Calculated properties

Ta$_6$AgAl (Pm$\bar{3}$), +0.75% (001) biaxial strain
functional: LDA
density of states N(E) averaged over approximately E$_F$ ± 0.2 eV: 1.396 states/eV per atom
strain-induced change in total energy: 2.181 meV/atom
average in-plane stress (tensile positive): 2.899 GPa

In3GaTe2Se2 (P3m1), -4.5% uniaxial strain along [1-100]
functional: r²SCAN+rVV10
atomic volume: 30.5 Å^3/atom

ordered Mg$_{0.375}$Zn$_{0.625}$O (P3m1), P3m1 ordering, 12% unlike pairs
functional: PBEsol
enthalpy of formation: -1.92 eV per atom

ScGaN2 (R-3m), +3% uniaxial strain along [11-20]
functional: PBEsol
reciprocal of the direction-averaged inverse hole effective mass: 0.642 m_0
strain-induced change in total energy: 7.091 meV/atom
uniaxial stress σ (positive in tension): 7.101 GPa

NaBiSSe (I4$_1$md), biaxially strained by -1.5% in the (110) plane, cell otherwise fixed
functional: PET-OMAD-S+D3(BJ) (machine-learned potential)
strain-induced change in total energy: 3.798 meV/atom
average in-plane stress (tensile positive): -1.838 GPa

MgSnGe2Sb4 (Cm), +3% uniaxial strain along [010], other dimensions held
functional: r²SCAN
density of states N(E) averaged over approximately E$_F$ ± 0.2 eV: 0.357 states/eV per atom
uniaxial stress σ (positive in tension): 1.680 GPa

ReMoS$_2$Se$_2$ (P3m1)
functional: r²SCAN+rVV10
calculated energy band gap: 0.00 eV

NiPS$_3$ (C2/m), under uniaxial strain of +0.5% in the [100] direction
functional: PBE+D3(BJ)
net spin moment: 0.00 μB per atom

TaAg$_3$ (Pm$\bar{3}$m), under uniaxial strain of -3% in the [111] direction
functional: rev-vdW-DF2
density of states N(E) averaged over approximately E$_F$ ± 0.2 eV: 1.893 states/eV per atom

Pb2SnTiO6 (Pmm2)
functional: LAK
electron effective mass: 0.72 m_0

L12 PdPt$_3$
functional: PBEsol
remark: without LO-TO splitting
highest phonon wavenumber at q = 0 (without LO–TO splitting): 211 1/cm

WNb3S7Se (P3m1)
functional: optB88-vdW
calculated energy band gap: 0.00 eV

ordered Se$_{1.5}$S$_{5.5}$As (P$\bar{1}$)
functional: PET-OMat-S+D3(BJ) (machine-learned potential)
VRH shear modulus G: 12.05 GPa
VRH-averaged elastic modulus E: 30.61 GPa
ν (Hill average): 0.271

NbWO$_5$ (Amm2), -1.2% (001) biaxial strain
functional: PBEsol
atomic volume: 13.3 Å^3/atom

HfPtSe$_4$ (P2/m)
functional: GW (G0W0 from PBE)
calculated direct band gap: 1.215 eV

VN (Fm$\bar{3}$m), under 9 GPa
functional: PBEsol
remark: doubtful
elastic stiffness constant C$_{11}$: 782.8 GPa
measured: VN (cubic, Fm-3m): C11 = 537 GPa (epitaxial single-crystal film on MgO(001), 2.6 um thick, SAW velocity directional variation)